Computed values

compound, space group, system, theory, result
CuTi4Si4(010) surface, #12, 3.6 Å slab, HSE06, density of states within about 0.2 eV of the Fermi level 0.684 states/eV per atom
Ni2V4P3, -, "(010)-cut slab, ~10 Å thick ({10-10} of the parent hexagonal lattice)", HSEsol, work function 4.16 eV